Calculated properties

Compound; System; Theory; avg. d(Co–O_carboxyl) [Å]; Mean length of the Co–N bonds to the ligand's amine donors [Å]; ⟨r(Co–OH2)⟩ [Å]; Number of hydrogen bonds donated to outer-sphere water molecules; Hydrogen-bond number NHB (donor: outer waters, acceptor: solute)
aqueous species Co(C₁₀H₁₃N₂O₈)(H₂O)⁻; "octahedral, quartet, ligand bound by 2 amine N and 3 carboxyl O, protonated at carboxyl O; ligand, in any protonation state: ethylenediaminetetraacetate"; B3LYP-D4/C-PCM with 12 explicit outer waters; 2.099; 2.234; 2.096; 2; 9